With r²SCAN+rVV10, we obtain for the Cs₄Re₆(CN)₄S₉(100) surface (P1̄, #2) (2 N termination above 2 Cs) a surface energy of 0.18 J m-2. Calculations on the (010) surface of C8H24F6N7NiP (P-1) (ending in 2 H over H and C3H) with r²SCAN+rVV10 yield a surface energy of 0.12 J m-2. Calculations on a disordered solid solution of ZrTe₁.₅S₁.₅ (P2₁/m, #11) with hybrid DFT (HSE06) yield a band gap to the lowest conduction band at (0, 0, 0.5) on the Brillouin zone boundary of 0.80 eV, an energy of the lowest conduction band near the k-point (0.11, 0, −0.3) above the valence-band top of 0.88 eV and an energy of the lowest conduction band near the k-point (0.22, 0, −0.02) above the valence-band top of 1.08 eV. Calculations on the BaPtTeO₆(0001) surface (P312, #149) (half a layer of Ba termination above 3 O, from the bulk band edges) with hybrid DFT (HSE06) yield an EA of 0.24 eV.